Q: What does DFT-PBEsol give for copper (space group Fm-3m) (relaxed [100] tensile loading at a fixed hydrostatic pressure of 8 GPa, with the pressurized crystal as the stress and strain reference) (remark: past the first instability in r2SCAN)?
A: The tensile Cauchy stress σ at a strain of 10% is 12.9 GPa, the tensile Cauchy stress σ at a strain of 12.5% is 16.5 GPa, the tensile Cauchy stress σ at a strain of 15% is 20.1 GPa, the tensile Cauchy stress σ at a strain of 17.5% is 23.4 GPa, the tensile Cauchy stress σ at a strain of 20% is 26.4 GPa and the tensile Cauchy stress σ at a strain of 22.5% is 29.1 GPa.

Q: What does RPBE give for an ordered alloy with S on 1 of 8 N sites in AlN (space group P63mc) (wurtzite structure, neutral Al8N7S cell of symmetry P3m1, in tension along [0001], other stresses relaxed)?
A: The tensile Cauchy stress σ at a strain of 12.5% is 24.2 GPa.